First-principles data

We ran r²SCAN on Ca2ZnSn2 (C2/m) and found that its average interband contribution to Im(ε) in the 800–2500 nm range is 17.
We ran r²SCAN on Hf4MnIn3 (P4/mmm) and found that its mean atomic volume is 20.6 A^3/atom.